r2SCAN gives a P interstitial defect (P(i)) in B4 zinc monoxide (remark: a lower state may be missing; the spin is unsure) a unpaired electrons (charge +1) of 0.0, a unpaired electrons (charge 0) of 1 and a local moment on the P atom (charge 0, in its PAW sphere) of 0.30 μB.
r2SCAN predicts that a Zr substitutional on Ga (ZrGa) in CuAu-I GaAlAs2 (chemically ordered alloy) has a unpaired electrons (charge +1) of 0.0, a unpaired electrons (charge 0) of 1 and a local moment on the Zr atom (charge 0, in its PAW sphere) of 0.53 μB.
r2SCAN predicts that a La substitutional on Ta (LaTa) in ferroelectric lithium metatantalate (space group R3c) has a unpaired electrons (charge +4) of 0.0, a unpaired electrons (charge +2) of 0.0, a unpaired electrons (charge -1) of 1 and a unpaired electrons (charge -2) of 0.0.
r²SCAN+rVV10 predicts that Cl on Te's site in trigonal Te (space group P3121) has a unpaired electrons (charge +1) of 0.0, a unpaired electrons (charge 0) of 1, a unpaired electrons (charge -1) of 0.0 and a local moment on the Cl atom (charge 0, in its PAW sphere) of 0.04 μB.
r²SCAN+rVV10 predicts that Ni on Ge's site in alpha-GeSe (space group Pnma) has a unpaired electrons (charge 0) of 2, a unpaired electrons (charge -1) of 1, a unpaired electrons (charge -2) of 0.0, a local moment on the Ni atom (charge 0, in its PAW sphere) of 1.29 μB and a local moment on the Ni atom (charge -1, in its PAW sphere) of 0.79 μB.
r2SCAN predicts that Co on Mg's site in MgO (space group Fm-3m) has a unpaired electrons (charge +2) of 1, a unpaired electrons (charge +1) of 0.0, a unpaired electrons (charge 0) of 3, a unpaired electrons (charge -1) of 2, a local moment on the Co atom (charge +2, in its PAW sphere) of 0.95 μB and a local moment on the Co atom (charge 0, in its PAW sphere) of 2.64 μB.
r2SCAN gives a Si substitutional on O (SiO) in corundum (aluminum(III) oxide) a unpaired electrons (charge -2) of 0.0, a local moment on the Si atom (charge +3, in its PAW sphere) of 0.27 μB, a local moment on the Si atom (charge +1, in its PAW sphere) of 0.26 μB and a local moment on the Si atom (charge -1, in its PAW sphere) of 0.26 μB.
r²SCAN+rVV10 predicts that Ti on Sb's site in rhombohedral Sb2Te3 (space group R-3m) has a unpaired electrons (charge +1) of 0.0, a unpaired electrons (charge 0) of 1 and a local moment on the Ti atom (charge 0, in its PAW sphere) of 0.94 μB.